DFT results

tetragonal cesium sodium bismuth iodide (Cs2NaBiI6) [P4/mmm, No. 123], P4/mmm ordering, 67% unlike pairs
functional: DFT (r2SCAN)
total-energy difference E − E(ordered Fm-3m): 27.63 meV atom⁻¹

tetragonal TaMo3 intermetallic [P4/mmm, No. 123]
functional: SevenNet-l3i5 (machine-learned potential)
total-energy difference E − E(ordered Fm-3m): -16.26 meV atom⁻¹